First-principles data

Task: estimate the r2SCAN result for Ag2HgO2 (P43212).
Answer: magnetic moment per atom 0.00 μ_B/atom

Task: estimate the HSE06 result for orthorhombic perovskite LuNdO₃ (remark: 4f moments left out).
Answer: magnetic moment per atom 0.00 μ_B/atom

Task: estimate the r²SCAN+rVV10 result for AsS₂ (C2, No. 5).
Answer: magnetic moment per atom 0.00 μ_B/atom

Q: What does r²SCAN+rVV10 give for Ba2SrTeO6 (R-3)?
A: The magnetic moment per atom is 0.00 μ_B/atom.